Si2* on Ru(10-15); rev-vdW-DF2 (remark: an adsorbate's atoms are at most weakly bonded to each other); net Bader charge on the adsorbate: 0.58 e; work function change on adsorption (one adsorbate per 1.35 nm²): 0.09 eV; highest harmonic wavenumber of the adsorbate: 283 cm-1
AlCl3/diamond(100)-2×1 (bare, symmetric dimers), undissociated, 0.99 molecules/nm²; r2SCAN+rVV10 (remark: a lower magnetic state wasn't used; partly dissociated, with a bond stretched by over 18%); net Bader charge on the adsorbate: 0.43 e; vacuum level shift on adsorption: 0.25 eV
HCOOH(ads) on CH3C-precovered Rh(111) with a CH3C areal density of 4.0 × 10^14 cm⁻², cell cross-section 1.01 nm^2; rev-vdW-DF2; net Bader charge on the adsorbate: -0.07 e; work function change on adsorption: -0.31 eV; highest harmonic wavenumber of the adsorbate: 2970 cm-1
Hf(CH3)2Cp adsorbed on Si-terminated HfSi(210) (axes b < c < a); rev-vdW-DF2; net Bader charge on the adsorbate: -0.01 e; work function change on adsorption (one adsorbate per 1.07 nm²): -0.73 eV; highest harmonic wavenumber of the adsorbate: 3151 cm-1
Mo(NMe2)4 adsorbed on TiN(111), with a full layer of O in the places of the next N, undissociated, 1.08 molecules/nm²; r2SCAN+rVV10 (remark: an idealized termination; a bond of the surface opens); net Bader charge on the adsorbate: 0.34 e; work function change on adsorption: -3.05 eV
Hf(MeCp)(NH) adsorbed on Hf/N-terminated HfN(100); rev-vdW-DF2; net Bader charge on the adsorbate: -0.44 e; work function change on adsorption (one adsorbate per 1.03 nm²): 0.28 eV; highest harmonic wavenumber of the adsorbate: 3440 cm-1
NbI2 adsorbate on NbSi2(10-12), Si-terminated; rev-vdW-DF2 (remark: the surface itself rearranges); net Bader charge on the adsorbate: -0.08 e; work function change on adsorption (one adsorbate per 1.53 nm²): -0.27 eV; highest harmonic wavenumber of the adsorbate: 223 cm-1
MoF on the (110) surface of molybdenum precovered with 7.1 nitrogen atoms per nm², cell cross-section 1.12 nm^2; rev-vdW-DF2; net Bader charge on the adsorbate: 0.82 e; work function change on adsorption: -0.04 eV; highest harmonic wavenumber of the adsorbate: 647 cm-1
Ir(CH3C(O)CHC(CH2)O)(CO)2(ads) on IrAl(110) (Al/Ir termination); rev-vdW-DF2; net Bader charge on the adsorbate: -1.80 e; work function change on adsorption (one adsorbate per 1.79 nm²): -0.14 eV; highest harmonic wavenumber of the adsorbate: 3150 cm-1
SiHMe3 adsorbed on a free monolayer of MoS2, undissociated, 0.72 molecules/nm²; r2SCAN+rVV10; net Bader charge on the adsorbate: 0.00 e; vacuum level shift on adsorption: 0.12 eV
cyclic adsorbate cyclo[CCH2CH2CCHCH2CH2CH] on an Ir(211) slab; rev-vdW-DF2; net Bader charge on the adsorbate: -0.33 e; work function change on adsorption (one adsorbate per 1.09 nm²): -0.95 eV; highest harmonic wavenumber of the adsorbate: 3001 cm-1
CHNH2 adsorbed on RhAl(110) exposing both Al and Rh atoms; rev-vdW-DF2; net Bader charge on the adsorbate: 0.10 e; work function change on adsorption (one adsorbate per 1.01 nm²): -1.07 eV; highest harmonic wavenumber of the adsorbate: 3460 cm-1